| compound | system | theory | internuclear separation R(Sc–S) [Å] |
|---|---|---|---|
| gaseous Sc(SH)⁻ | doublet, anion of: (sulfanyl)scandium | ωB97X-D3(BJ) | 2.531 |